First-principles data

- MgNi2Ge2 (space group P-3m1), (11-20) surface: DFT (r2SCAN) (remark: on (11−20), next to Ni) transition-state energy ETS for dissociative adsorption of H2 (r²SCAN) 0.13 eV
- orthorhombic BaTiN2(001) surface (space group Pbca): DFT (r2SCAN) (remark: on (001), next to Ti) transition-state energy ETS for dissociative adsorption of H2 (r²SCAN) -0.42 eV